First-principles data

cubic ZrPtCuAl (space group F$\bar{4}$3m, #216) by r²SCAN → volume 15.9 Å³ per atom
Bi2STeI2, Br substituting for I (site 2 of 2) in a sheet, 1 in 12 by PET-OMat-S (machine-learned potential) → substitution energy -0.38 eV